Simulation summary

DFT (PBEsol) predicts that MgPtF6 (P-31c, trigonal) has a volume per atom of 12.2 A^3/atom.
SevenNet-l3i5 (machine-learned potential) predicts that TaNb2Ni2Al7 (Cm, monoclinic) (at 8 GPa) has a volume per atom of 14.3 A^3/atom.